Computed values

| crystal | case | theory | remark | initial-state O 1s core-level binding energy shift relative to the O average in the defect-free film [eV] | change in the atom's initial-state O 1s binding energy on introducing the defect [eV] |
|---|---|---|---|---|---|
| amorphous InGaZnO4 (cooled at 3 K/ps) | O atom (bonded to 2 In, 1 Ga and 1 Zn; 2.73 Å from the defect) at an O vacancy holding two H (charge 0; as two H on metals; the missing O was bonded to 2 In and 1 Ga; nearest metals Ga at 1.9 Å, In at 2.0 Å, In at 2.5 Å, Zn at 3.1 Å and Ga at 3.4 Å) | DFT-r2SCAN | not checked against measurements; a learned potential made the glass; with the core hole its sign may differ | 0.06 | -0.01 |